Simulation summary

| compound | space group | functional | longest V bond length in the first coordination shell [Å] |
|---|---|---|---|
| MoV11 | Immm | DFT (r2SCAN) | 3.046 |